{"compound": "PdCu2Ga2", "space_group": "C2/m", "method": "DFT-r2SCAN", "absorption of a small sphere in water (400 to 700 nm) [μm²/μm³]": 19, "absorption of a small sphere in water (700 to 1350 nm) [μm²/μm³]": 4.0}